Calculations on a slab model of the orthorhombic Pca21 HfO$_2$ (111) surface (free-standing, 6 cation layers) (polar axis c, with 1 × (OH⁻ added on the positive face and H⁺ added on the negative face), doped with 2 N for O and 1 O vacancy per 45 Å² cell, dopants in the outermost cation layer at the polarization's negative face) with r2SCAN+rVV10 (remark: not checked against measurements; includes a lasting rearrangement of the host) yield a mean change on doping in the bond vectors of cation layer 1, counted from the polarization's positive face of 0.00 Å, a mean change on doping in the bond vectors of cation layer 2, counted from the polarization's positive face of 0.00 Å, a mean change on doping in the bond vectors of cation layer 3, counted from the polarization's positive face of 0.00 Å, a mean change on doping in the bond vectors of cation layer 4, counted from the polarization's positive face of 0.02 Å, a mean change on doping in the bond vectors of cation layer 5, counted from the polarization's positive face of 0.10 Å and a mean change on doping in the bond vectors of cation layer 6, counted from the polarization's positive face of 0.56 Å.
With r2SCAN+rVV10, we obtain for a t-HfO$_2$ (101) slab in vacuum (P42/nmc, 6 cation layers) (indexed on a 3.6 × 3.6 × 5.2 Å cell, bare, doped with 2 Nd for Hf and 1 O vacancy per 45 Å² cell, dopants in the second cation layer) (remark: not checked against measurements; the doped film is only metastable) an average change in bond vectors upon doping, cation layer 1 counted from the surface near the dopants of 0.52 Å, an average change in bond vectors upon doping, cation layer 2 counted from the surface near the dopants of 0.39 Å, an average change in bond vectors upon doping, cation layer 3 counted from the surface near the dopants of 0.16 Å, an average change in bond vectors upon doping, cation layer 4 counted from the surface near the dopants of 0.07 Å, an average change in bond vectors upon doping, cation layer 5 counted from the surface near the dopants of 0.04 Å and an average change in bond vectors upon doping, cation layer 6 counted from the surface near the dopants of 0.02 Å.
Calculations on a free-standing (001) film of 6 cation layers cut from polar orthorhombic (Pca21) HfO2 (polar axis c, 1×2 cell, with 2 × (OH⁻ added on the positive face and H⁺ added on the negative face), doped with 1 Al for Hf and 1 interstitial H per 52 Å² cell, dopants in the outermost cation layer at the polarization's negative face) with r2SCAN+rVV10 (remark: not checked against measurements) yield a mean change on doping in the bond vectors of cation layer 1, counted from the polarization's positive face of 0.00 Å, a mean change on doping in the bond vectors of cation layer 2, counted from the polarization's positive face of 0.01 Å, a mean change on doping in the bond vectors of cation layer 3, counted from the polarization's positive face of 0.02 Å, a mean change on doping in the bond vectors of cation layer 4, counted from the polarization's positive face of 0.05 Å, a mean change on doping in the bond vectors of cation layer 5, counted from the polarization's positive face of 0.17 Å and a mean change on doping in the bond vectors of cation layer 6, counted from the polarization's positive face of 0.38 Å.
With r2SCAN+rVV10, we obtain for a free-standing (001) slab of monoclinic (P21/c) ZrO$_2$ with 6 cation layers (2×1 cell, bare, doped with 2 N for O and 1 O vacancy per 54 Å² cell, dopants in the middle layers) (remark: not checked against measurements; the doped film is only metastable) an average bond-vector distortion on doping, cation layer 1 from the surface, two-face average of 0.06 Å, an average bond-vector distortion on doping, cation layer 2 from the surface, two-face average of 0.08 Å and an average bond-vector distortion on doping, cation layer 3 from the surface, two-face average of 0.27 Å.